Computed values

AsCaNa (F-43m, no. 216) | hybrid DFT (HSE06) | formation energy: -1.0 eV per atom
C₄HfSi₃ (R3m, no. 160) | DFT (PBE) | formation energy: -0.1 eV per atom